First-principles data

optB88-vdW predicts that Ge2BiSb3Te8 (Pm, #6) (remark: doubtful: it includes the strain energy of another functional's geometry) has an energy of mixing from GeBi2Te4 and GeSb2Te4 in the R-3m structure of 0.064 meV/atom.

MACE-MPA-0 (machine-learned potential) predicts that Ge2Bi3SbTe8 (Pm, #6) (remark: doubtful: it includes the strain energy of another functional's geometry) has an energy of mixing from GeBi2Te4 and GeSb2Te4 in the R-3m structure of 1.384 meV/atom.